Calculated properties

crystal & symmetry & functional & elastic constant C13 [GPa] & elastic constant C33 [GPa] & elastic constant C44 [GPa] & Poisson's ratio (Hill average) & longitudinal speed of sound in a polycrystal [km/s] & transverse speed of sound in a polycrystal [km/s] \\
\hline
Na₂RbPS₄ & I4̄2m, No. 121 & GGA-PBEsol & 14.85 & 29.45 & 9.14 & 0.323 & 3.949 & 2.019 \\
Pb4CdS5 & R-3m & GGA-PBEsol & 50.25 & 91.44 & 37.00 & 0.316 & 3.658 & 1.899 \\